1. ThOPo (space group P4/nmm): GGA-PBEsol calculated maximum gap around the Fermi energy 0.326 eV, calculated energy separation between the highest filled and lowest empty states 0.326 eV
2. ordered MoSe$_{0.75}$Te$_{1.25}$ (space group Pm): rev-vdW-DF2 calculated maximum gap around the Fermi energy 0.637 eV, calculated energy separation between the highest filled and lowest empty states 0.637 eV
3. AgAlSnSe4 (space group I-4), Te substituting for Se, 1 in 20: HSE calculated maximum gap around the Fermi energy 1.996 eV, calculated energy separation between the highest filled and lowest empty states 1.996 eV; vs lab value: undoped AgAlSnSe4 (tetragonal): band gap = 1.85 eV
4. CdZn3Te4 (space group P-4m2), neutral Zn-on-Cd antisite, 32-atom cell: HSE calculated maximum gap around the Fermi energy 1.947 eV, calculated energy separation between the highest filled and lowest empty states 1.947 eV
5. Y$_{2}$C$_{3}$N$_{6}$ (space group C2/m), Ge replacing N (site 3 of 3), 1-in-18 replacement: PBE0 calculated maximum gap around the Fermi energy 2.339 eV, calculated energy separation between the highest filled and lowest empty states 2.339 eV, total spin magnetic moment of the cell 1 μB, maximum spin magnetic moment on a single atom 0.088 μB
6. VTaO$_{4}$ (space group I4$_{1}$md), neutral Ta vacancy, 36-atom host supercell: LC-ωPBE (remark: doubtful) calculated maximum gap around the Fermi energy 7.585 eV
7. Y$_{3}$Sc$_{5}$N$_{8}$ (space group Pm): PBEsol0 calculated maximum gap around the Fermi energy 1.540 eV, calculated energy separation between the highest filled and lowest empty states 1.540 eV
8. β′-MoO$_{3}$ (space group P2$_{1}$/c), Te replacing Mo (site 1 of 2), 1-in-8 replacement: TASK calculated maximum gap around the Fermi energy 2.260 eV, calculated energy separation between the highest filled and lowest empty states 2.260 eV; vs lab value: undoped MoO3 (Pnma): optical gap = 3.0 eV (optical absorption)
9. CdCN2 (space group R-3m), Ir substituting for Cd, 1 in 8: r²SCAN (remark: doubtful: the moment doesn't fit the electron count, so bands are partly filled on this k-mesh) calculated maximum gap around the Fermi energy 1.599 eV, calculated energy separation between the highest filled and lowest empty states 0.000 eV
10. InAl$_{4}$As$_{2}$Sb$_{3}$ (space group Cm), neutral In-on-As antisite defect (site 2 of 2), 30-atom host supercell: HSE calculated maximum gap around the Fermi energy 0.888 eV, calculated energy separation between the highest filled and lowest empty states 0.000 eV
11. PdF$_{4}$ (space group I4$_{1}$md): HISS calculated maximum gap around the Fermi energy 4.099 eV, calculated energy separation between the highest filled and lowest empty states 4.099 eV
12. modified spinel Mg$_{2}$SiO$_{4}$: DD-r²SCANH calculated maximum gap around the Fermi energy 8.812 eV, calculated energy separation between the highest filled and lowest empty states 8.812 eV; vs lab value: Mg2SiO4 (forsterite, Pnma): band gap = 8.8 eV (298 K, approximate value)